- ZrNi2Hg3 (space group P6/mmm): HSE03 calculated bandgap energy 0.0 eV
- Zn2HfO4 (space group Fd-3m): DFT-HSE06 calculated bandgap energy 4.4 eV
- GaB3Sb2As2 (space group Cm), uniaxially strained by +2% along [010], zero transverse strain: DFT-PBEsol calculated bandgap energy 0.0 eV
- Na2PbCdCl6 (space group R3): DD-RSH-CAM+SOC calculated bandgap energy 5.6 eV
- HgSbO2F (space group P21/m), with the lattice vectors of CdSbO2F: DFT-HSE06 calculated bandgap energy 1.9 eV
- Na2ZnPbSeS3 (space group Cm): B1WC calculated bandgap energy 1.3 eV
- NaO2Cl (space group C2/c): DFT-HSE06 calculated bandgap energy 4.4 eV
- Ga3AlPAs3 (space group R3m): DFT-r2SCAN calculated bandgap energy 1.5 eV
- RhCu2Al4 (space group I4/mmm): rSCAN calculated bandgap energy 0.0 eV
- Ti2Pd2GeSi (space group R3m): HSEsol calculated bandgap energy 1.0 eV
- MgHg5S2Te4 (space group P3m1): r2SCANh (remark: doubtful: the k-mesh, or the interpolation on it, may be too coarse) calculated bandgap energy 0.2 eV
- Zn4SeSPo2 (space group I-4), ε_[110] = +3%, uniaxial: HSEsol calculated bandgap energy 1.2 eV
- V2GaN (space group P63/mmc): DFT-HSE06 calculated bandgap energy 0.0 eV
- K2NiF4-type dicalcium silicate: B3PW91 calculated bandgap energy 6.4 eV
- Ti3Te (space group Pm-3n): HSEsol calculated bandgap energy 0.0 eV
- LaCu4Pd (space group F-43m), with the lattice vectors of LaPt4Pd: HISS calculated bandgap energy 0.0 eV
- Sr2TaNbO7 (space group Cm), under biaxial strain of -1.5% in the (001) plane: DFT-r2SCAN calculated bandgap energy 4.7 eV
- ordered Sn0.125Si0.875C (space group R3m): LC-ωPBE+SOC calculated bandgap energy 6.2 eV
- RbNaTeCl6 (space group P312): DFT (LDA) calculated bandgap energy 3.1 eV
- ordered Mg0.5Hg0.5S (space group Pmc21): TASK calculated bandgap energy 2.5 eV
- NbMo2Se2Te4 (space group P3m1), under biaxial strain of -1.5% in the (0001) plane: DFT-HSE06 calculated bandgap energy 0.0 eV
- TiVInC (space group P-3m1): DFT-r2SCAN calculated bandgap energy 0.0 eV
- lithium oxide (space group P42/mnm), ε_[100] = -0.75%, uniaxial: PBEsol+D3(BJ) calculated bandgap energy 3.6 eV [lab value: unstrained Li2O (Fm-3m): band gap = 8.0 eV (single crystal)]
- Hf2NbV5S12 (space group P1): DD-r2SCANH+SOC calculated bandgap energy 1.1 eV